crystal; space group; case; functional; result
orthorhombic C₂HfN₂Ti₃; Cmmm; constrained to the Ti₃NbC₂N₂ lattice; AM05; electronic density of states near the Fermi level (within about 0.2 eV) 0.307 states/eV per atom
monoclinic Ca₂LuO₆W; C2/m; constrained to the Sr₂LuWO₆ lattice; PBEsol; electronic density of states near the Fermi level (within about 0.2 eV) 0.451 states/eV per atom
rhombohedral silver gallium ditelluride; R3m; constrained to the AgInTe₂ lattice; MS0; "electronic density of states near the Fermi level (within about 0.2 eV) 0.254 states/eV per atom; mean Fermi velocity ⟨v_F⟩ 3.354 10⁵ m/s"
hexagonal Al₂Cr; P6/mmm; -; PBEsol; "electronic density of states near the Fermi level (within about 0.2 eV) 0.706 states/eV per atom; mean Fermi velocity ⟨v_F⟩ 2.469 10⁵ m/s"